Calculated properties

DFT-HSE06 predicts that the (110) FrRbMnF6 surface (F-43m, no. 216) (9.4 Å thick layer) has a theoretical electronic band gap of 5.5 eV.

DFT (LDA) predicts that the (010) surface of Rb2LiVS4 (Fddd) (9.8 Å film) has an electron affinity (EA) of 4.2 eV.

HSE12s predicts that a neutral vacancy on the Pd sublattice (site 5 of 5) in VCrPd14 (P4/mmm, no. 123) (32-atom supercell) (remark: doubtful) has a M_tot per cell of 6.571 Bohr magnetons.

DFT-HSE06 predicts that NbRuCo4 (F-43m, no. 216) (remark: doubtful: the cells may be in different spin or electronic states, so their differences needn't come from the stated change) has an average DOS within approximately ±0.4 eV of the Fermi level of 0.370 states/eV per atom, a near-E_F spin polarization of -43.50 % and a maximum site-projected spin moment of 2.120 Bohr magnetons.